Simulation summary

DFT (LDA) run on BaMg2Bi2 in P-3m1, no. 164 (remark: without LO-TO splitting) finished: highest zone-center phonon = 229 cm-1